crystal	symmetry	case	theory	remark	result
anatase TiO2	I41/amd	Mn on the Ti site (Mn_Ti), charge -2, spin 5/2, about D2d symmetry, nucleus: O with 2 Ti at 1.86 to 1.87 Å and 1 Mn at 2.19 Å, 2.19 Å from the atom with the most spin, mean of 2 alike	DD-PBE0 on HSE06 geometries	the sign means little, as η is near 1	¹⁷O nuclear quadrupole coupling e²Qq/h 1.09 MHz
ordered Hf0.5Zr0.5O2	Pc	W–Y defect pair (W_Hf–Y_Hf), polar orthorhombic phase, Hf and Zr in alternate (001) planes, charge -1, spin 1, about C1 symmetry, nucleus: O with 1 W at 2.06 Å, 2 Zr at 2.11 to 2.22 Å and 1 Y at 2.35 Å, 2.06 Å from the atom with the most spin	r2SCAN on HSE06 geometries	-	¹⁷O nuclear quadrupole coupling e²Qq/h -2.66 MHz; site spin magnetisation (Voronoi-cell integration) 0.065 electrons
HfO2	Pca21	W on the Hf site (W_Hf), charge -1, spin 3/2, about C1 symmetry, nucleus: O with 2 Hf at 2.01 to 2.11 Å and 1 W at 2.07 Å, 2.07 Å from the atom with the most spin	PBEsol on HSE06 geometries	the electron may be partly the host's own; the sign means little, as η is near 1	¹⁷O nuclear quadrupole coupling e²Qq/h -2.36 MHz
θ-Al2O3	C2/m	Hf on Al's site next to a vacancy of O, charge 0, spin 1/2, on the Al site with 6 O at a mean 1.93 Å and the O site with 3 Al at a mean 1.79 Å, about Cs symmetry, nucleus: O with 3 Al at 1.78 to 1.87 Å, 3.95 Å from the atom with the most spin, mean of 2 alike	r2SCAN on HSE06 geometries	-	¹⁷O nuclear quadrupole coupling e²Qq/h 2.69 MHz; site spin magnetisation (Voronoi-cell integration) 0.000 electrons
m-ZrO2	-	Nb–F defect pair (Nb_Zr–F_i), charge -2, spin 1, about C1 symmetry, nucleus: O with 2 Zr at 2.01 to 2.03 Å and 1 Nb at 2.10 Å, 2.1 Å from the atom with the most spin	r2SCAN on HSE06 geometries	the sign means little, as η is near 1	¹⁷O nuclear quadrupole coupling e²Qq/h 1.75 MHz
HfSiO4	I41/amd	Co on the Hf site (Co_Hf), charge -2, spin 3/2, about Cs symmetry, nucleus: O with 1 Si at 1.60 Å and 1 Hf at 2.03 Å, 2.33 Å from the atom with the most spin, mean of 2 alike	r2SCAN on HSE06 geometries	-	¹⁷O nuclear quadrupole coupling e²Qq/h -3.11 MHz; site spin magnetisation (Voronoi-cell integration) 0.028 electrons